{"formula": "C8H24Cl2S2Sb2Sn", "sg": "P2_1/c, monoclinic", "xc": "r2SCAN+rVV10", "Cl NQCC (absolute value) [MHz]": 18.3, "highest NQR transition frequency for Cl [MHz]": 9.23}